## OH-terminated α-cristobalite SiO$_{2}$(101) with 4.9 OH nm⁻² as single silanols, reaction O-H* + La(iPrCp)3 → O-La(iPrCp)2* + iPrCpH (first ligand exchange), calculated in a cell of 1.63 square nanometers
r2SCAN+rVV10 results
energy of the slab's highest occupied state with respect to vacuum prior to reaction: -8.31 eV
lowest unoccupied energy level of the starting slab with respect to vacuum: -1.60 eV
top of the slab's occupied states referenced to vacuum after the step once any gaseous product has left: -5.41 eV
position of the reacted slab's lowest empty electronic state relative to E$_{vac}$ after release of any product gas: -1.74 eV